[rev-vdW-DF2] CH3C(C)CH* → CH3C(C)C* + H* on Rh(111) (remark: this method missed its lab check): barrier height from the adsorbed reactant to the transition state = 0.72 eV
[harmonic transition-state theory on rev-vdW-DF2] cleavage of fluorine from surface-bound SiF2, with SiF and F both staying adsorbed, on C54-TiSi2(111) terminated by silicon (remark: this method missed its lab check on barriers; the surface itself rearranges): log10 of the forward rate constant in s⁻¹ at 200 °C = 2.9, log10 of the forward rate constant in s⁻¹ at 300 °C = 4.5, log10 of the forward rate constant in s⁻¹ at 400 °C = 5.6, common logarithm of the rate constant of the back reaction in s⁻¹ per site, at 300 °C and unit coverages = 8.5, log10 of the probability of reaction per surface impingement from the gas at 300 °C = 0.0
[optB88-vdW//rev-vdW-DF2] CH3CH* fragmentation step giving CH3* + CH* on a CoSi(100) slab with an Co/Si mixed termination (remark: the same calculation in rev-vdW-DF2 missed its lab check): barrier height from the adsorbed reactant to the transition state = 1.15 eV
[r²SCAN+rVV10] wurtzite AlN with Sc on 16.7% of the cation sites, with the dopants confined to every second basal plane, stress-free, Al40Sc8N48 cell: CN_eff(Al) = 4.0, mean bond length of aluminum atoms = 1.900 Å, CN_eff(Sc) = 4.0, mean bond length of scandium atoms = 2.050 Å, CN_eff(N) = 3.9, mean bond length of nitrogen atoms = 1.916 Å
[r²SCAN] hafnium dioxide [P2_1/c, no. 14], baddeleyite structure, axes a < b < c, β = 100°, in shear on (011) along [-100], other stresses relaxed: strain perpendicular to the slip plane at a shear strain of 1.4% = -0.1 %, strain perpendicular to the slip plane at a shear strain of 3.5% = -0.2 %, strain perpendicular to the slip plane at a shear strain of 7% = -0.4 %, strain perpendicular to the slip plane at a shear strain of 10.5% = -0.5 %, strain perpendicular to the slip plane at a shear strain of 14% = -0.6 %, strain perpendicular to the slip plane at a shear strain of 15.8% = -0.9 %
[harmonic transition-state theory on RPBE//rev-vdW-DF2] WHCl4* → WCl4* + H* on W(110): log10 of the forward rate constant in s⁻¹ at 200 °C = 8.2, log10 of the forward rate constant in s⁻¹ at 300 °C = 9.2, log10 of the forward rate constant in s⁻¹ at 400 °C = 9.8, common logarithm of the rate constant of the back reaction in s⁻¹ per site, at 300 °C and unit coverages = 8.5
[HSE06] O vacancy near the interface of SiO2 on both polar faces of 4H-SiC, 3.1 Å into the amorphous SiO2 from interface 1, the Si face, (0001), of 4H-SiC against SiO2, total charge 0, reaction: Si-Si + H2O → Si-OH + H-Si (remark: one path at one site in one model; a route with other bond changes is lower; not checked against measurements): barrier for the forward reaction = 3.18 eV, reverse reaction barrier = 3.98 eV
[B3LYP-D4/C-PCM] intermediate in the aqueous cleavage of the Si-O bond of SiH2(OSiH3)-OSiH3 (a cluster model of hydrogen silsesquioxane) by F⁻, 3 further explicit waters, etchant at 1 mol/L, associative path; at this point: adduct: Si–O distance to the leaving group = 1.806 Å, new Si–F bond length = 1.793 Å, bond angle between the newly attached and departing groups = 177 degrees
[transition-state theory on r²SCAN+rVV10] glassy TiO2, one Ar atom, at one cell's bottleneck, centred 1.16 Å from the nearest atom of the undisturbed glass, closest contact Ar to Ti 2.50 Å (remark: not checked against measurements; a learned potential made the glass; bonds of the glass change; the gas only turns or shifts at the saddle; the barrier is only a lower bound for its path; a lower path may be missing; uncertain by an order of magnitude or more; a real film may be far more permeable): log10(P in mol/m/s/Pa) for the given cell, dilute-gas regime, 25 °C = -87.6, log10(P in mol/m/s/Pa) for the given cell, dilute-gas regime, 200 °C = -60.4, log10(P in mol/m/s/Pa) for the given cell, dilute-gas regime, 400 °C = -46.6
[harmonic transition-state theory on optB88-vdW//rev-vdW-DF2] IrCl(CO)* → Ir(CO)* + Cl* on Ir(111) (remark: the same calculation in rev-vdW-DF2 missed its lab check on barriers): log10 of the forward rate constant in s⁻¹ at 200 °C = 6.0, log10 of the forward rate constant in s⁻¹ at 300 °C = 7.3, log10 of the forward rate constant in s⁻¹ at 400 °C = 8.2, common logarithm of the rate constant of the back reaction in s⁻¹ per site, at 300 °C and unit coverages = 11.0
[HSE06] YIr4B4 [P42/n], r2SCAN structure: (ρ₀λ)_a, constant mean free path = 70.2 ×10⁻¹⁶ Ω m², c-axis ρ₀λ figure of merit in the constant-mean-free-path approximation = 15.8 ×10⁻¹⁶ Ω m², ρλ (constant λ, from direction-averaged σ) = 32.7 ×10⁻¹⁶ Ω m²
[HSE06] wurtzite ZnO [P63mc], As on O's site, charge 0, spin 1/2, about Cs symmetry, nucleus: Zn with 3 O at 1.95 to 1.97 Å and 1 As at 2.33 Å, 2.33 Å from the atom with the most spin, mean of 2 alike (remark: the isotropic part lacks core polarization): isotropic hyperfine coupling constant of ⁶⁷Zn = 13.4 MHz, Zn-67 anisotropic HFCC A_dip (A∥ = A_iso + 2A_dip) = 4.69 MHz
[r²SCAN+rVV10] the (111) surface of non-polar orthorhombic (Pbcn) Hf0.5Zr0.5O2, with water at a chemical potential of -1.5 eV from a free molecule's energy at 0 K, lowest termination found (remark: this method missed its lab check): surface energy = 1.35 J/m²
[rev-vdW-DF2] reaction cyclo[C(CH2CH3)CH2CH2CHCH]* → EtCpH* + H* on Ru(10-11), EtCpH: 1-ethylcyclopentadiene: length of the breaking C-H bond in the transition state = 1.52 Å, absolute value of the transition-state imaginary frequency, frozen slab = 862 cm-1, net adsorbate charge at the transition state from Bader analysis = -0.42 e, zero-point energy contribution to the forward activation barrier = -0.10 eV
[DD-r²SCAN + one-dimensional multiphonon theory with HSE06 coupling] beta-trisilicon tetranitride, Ir interstitial (Ir_i), net spin 1 μB at charge 0 and 0 μB at charge -1 (remark: such values missed their lab check badly, and real capture can be far faster): σn (direct multiphonon, 300 K, q = 0) = 4.4e-21 cm²
[r²SCAN on r²SCAN+rVV10 geometries] clean NiSi(010) (Pnma setting, b the shortest axis), Si atom (bonded to 3 C and Cl) of intact adsorbed SiMe3Cl, coverage 0.89 per nm² (remark: the thin slab distorts; the surface is metastable, as it has a lower form; at best metastable, as a reacted form is lower): initial-state Bader charge of Si (no core hole) = 2.79 e
[PBEsol + non-self-consistent spin-orbit coupling on rescaled r²SCAN geometries] Ag [Fm-3m], free-standing 3.08 nm thick (100) film, 15 atomic layers, 300 K, current along [001] (remark: not checked against measurements): ballistic conductance per unit width at E − EF = -0.2 eV = 32.4 G₀/nm, ballistic conductance per unit width at E − EF = -0.1 eV = 32.6 G₀/nm, ballistic conductance per unit width at E − EF = +0.1 eV = 33.6 G₀/nm, ballistic conductance per unit width at E − EF = +0.2 eV = 33.9 G₀/nm
[r²SCAN] wurtzite aluminium nitride [P6_3mc, no. 186], Co interstitial (Co_i) (remark: this charge state isn't settled): QTAIM charge of the Co atom with the defect in the +2 charge state = 0.79 e
[rev-vdW-DF2 on r²SCAN+rVV10 geometries] amorphous C96H54 (a-C:H, [H] = 36 at.%), one CH4 molecule, at one cell's lowest site, centred 2.25 Å from the nearest atom of the undisturbed glass, closest contact H to H 1.80 Å (remark: not checked against measurements; the glass is a bond-switching model): incorporation energy relative to the isolated gas species (negative if bound) = 0.12 eV
[r²SCAN] excess oxygen atom in a-Ta75Si25, mean over cells, without zero-point energy (remark: not checked against measurements; the glass itself settled at a site, which makes this unsure; for H in metallic glasses such barriers are mostly above the measured ones; a learned potential made the glass): Ea for diffusion = 2.02 eV
[HSE06] α-quartz silicon dioxide, Be at the Si position (Be_Si), in its lowest form at each charge (remark: the supercell may bias an open shell's anisotropy; not checked against measurements): (-1/-2) charge transition level above the VBM at -1.5% hydrostatic volume change = 3.454 eV, (-1/-2) charge transition level above the VBM at +1.5% hydrostatic volume change = 3.495 eV, (-1/-2) charge transition level above the VBM at -2% biaxial strain in the (001) plane = 3.400 eV, (-1/-2) charge transition level above the VBM at +2% biaxial strain in the (001) plane = 3.550 eV, thermodynamic transition level (-1/-2) relative to the valence band maximum, uniaxial stress along [100] giving -1% strain, energetically preferred orientation = 3.478 eV, thermodynamic transition level (-1/-2) relative to the valence band maximum, uniaxial stress along [100] giving +1% strain, energetically preferred orientation = 3.498 eV
[r²SCAN + T-matrix and Boltzmann transport] alpha-aluminium oxide, Ce at the Al position (Ce_Al), charge +1, no free-carrier scattering, 1e20 defects/cm³ (remark: this method missed its lab check on dopants that give free carriers): average mass-only phonon-defect scattering rate at 2 THz = 1.8 ns⁻¹, average mass-only phonon-defect scattering rate at 3 THz = 19 ns⁻¹, average mass-only phonon-defect scattering rate at 4 THz = 230 ns⁻¹, average mass-only phonon-defect scattering rate at 6 THz = 120 ns⁻¹, average mass-only phonon-defect scattering rate at 8 THz = 75 ns⁻¹, average mass-only phonon-defect scattering rate at 12 THz = 43 ns⁻¹
[r²SCAN-D4//ωB97X-D3(BJ)] gas-phase electron-impact dissociative ionization MoHCl + e⁻ → Cl⁺ + MoH + 2e⁻ (remark: not checked against measurements): minimum energy thermochemically required for the reaction at 0 K = 16.93 eV
[ωB97M-V//ωB97X-D3(BJ)] gas-phase dissociation WOF4(OMe2)⁺ (in loosely held pieces) → WOF3(OMe2) + F⁺ (remark: not checked against measurements): E_diss at 0 K = 12.07 eV